Calculated properties

tetragonal Sr3Cu2O4F2 (I4/mmm) by r²SCAN → B/G 2.24, compressional wave velocity 5.61 km s⁻¹, transverse sound velocity 2.97 km s⁻¹, vm 3.32 km s⁻¹, Debye temperature 413 K, glass limit of κ_lat 1.1 W m-1 K-1
LaFe4P12 (Im-3) by r²SCAN → ⟨q_Bader⟩(La) 1.62 e, ⟨q_Bader⟩(Fe) 0.29 e, ⟨q_Bader⟩(P) -0.23 e
tetragonal YHfNi (P4/nmm) by r²SCAN → Y 4d projected DOS at the Fermi level (states/eV per Y atom) 1.18, Hf 5d projected DOS at the Fermi level (states/eV per Hf atom) 0.77, Ni 3d projected DOS at the Fermi level (states/eV per Ni atom) 0.30
triclinic C7H6N4S (P-1) by r2SCAN+rVV10 → minimum carbon–hydrogen bond distance d_min 1.09 Å, minimum carbon–nitrogen bond distance d_min 1.16 Å, smallest carbon–carbon separation d_min 1.39 Å, minimum nitrogen–sulfur bond distance d_min 1.63 Å
monoclinic Cr2CoIr8 (C2/m) by r²SCAN → net spin moment 0.0 μB per atom
triclinic V3SeI7 (P1) by r2SCAN+U+rVV10 → Se magnetic moment -0.11 μ_B
tetragonal Rb4Cd3Br10 (I4/mmm) by HSE → calculated lowest direct bandgap 2.94 eV, calculated band gap including spin-orbit coupling 2.30 eV, calculated minimum vertical band gap in the presence of SOC 2.76 eV
orthorhombic Cu5Sn (Cmmm) by r²SCAN → real part of the dielectric function at 633 nm -12, ε2 at 633 nm 8.0